Simulation summary

HSE06 run on ZnCr2O4 in Fd-3m finished: calculated direct gap E_g^dir = 4.59 eV, D_calc = 5.38 g/cm^3, ΔE vs. competing phases = -85 meV per atom; vs measured: density 5.3 g/cm³ (cubic spinel, specific gravity)